Computed values

Al at the (11-23)[1-100] symmetric tilt grain boundary in hcp Ru, on Ru sites, solute coverage 1.21 atoms/nm² by r²SCAN => shortest Al–Ru interatomic distance 2.64 angstrom, Al solute Bader net charge 1.85 e, Δδ_n (normal expansion, relative to clean GB) 0.00 angstrom